At the DFT-PBEsol level, MgHg2Cd2S5 in Imm2 shows a polycrystalline transverse sound velocity of 1.754 km/s and a Debye characteristic temperature from elastic data of 202.7 K.
At the DFT-HSE06 level, BrCl₃ORbV in P1 shows a polycrystalline transverse sound velocity of 0.912 km/s and a Debye characteristic temperature from elastic data of 96.59 K.
At the DFT-PBEsol level, ordered BeGeP₁.₅As₀.₅ in C2 shows a polycrystalline transverse sound velocity of 4.017 km/s and a Debye characteristic temperature from elastic data of 506.2 K.
According to MACE-MPA-0 (machine-learned potential), intermetallic Ti₂Co₃NiAl₆ in I4mm has a polycrystalline transverse sound velocity of 4.113 km/s and a Debye characteristic temperature from elastic data of 577.4 K.
According to PET-OMAD-S (machine-learned potential), titanium iridium rhodium antimonide (Ti₄IrRh₃Sb₄) in P-43m has a polycrystalline transverse sound velocity of 2.376 km/s and a Debye characteristic temperature from elastic data of 299.0 K.
At the DFT-PBEsol level, Ag4Sn2S2TeSe3 in P1 shows a polycrystalline transverse sound velocity of 1.516 km/s and a Debye characteristic temperature from elastic data of 171.0 K.
According to DFT-PBEsol, AsIn₃P₂ in Imm2 has a polycrystalline transverse sound velocity of 2.445 km/s and a Debye characteristic temperature from elastic data of 273.4 K.
According to DFT-r2SCAN, intermetallic Nb₃Rh in Fm-3m has a polycrystalline transverse sound velocity of 2.978 km/s and a Debye characteristic temperature from elastic data of 388.7 K.
At the DFT-PBEsol level, barium silver gold oxide (Ba₂AgAuO₄) in C2/m shows a polycrystalline transverse sound velocity of 1.848 km/s and a Debye characteristic temperature from elastic data of 238.5 K.
According to PET-OMat-S (machine-learned potential), intermetallic NiPt₂Au₉ in C2/m has a polycrystalline transverse sound velocity of 1.004 km/s and a Debye characteristic temperature from elastic data of 132.5 K.
At the PET-OMAD-S (machine-learned potential) level, Mg₂O₅SScW in P1 shows a polycrystalline transverse sound velocity of 3.182 km/s and a Debye characteristic temperature from elastic data of 461.1 K.
According to DFT-PBEsol, ordered Cs₀.₅K₁.₅AuBi in Pm has a polycrystalline transverse sound velocity of 1.036 km/s and a Debye characteristic temperature from elastic data of 104.1 K.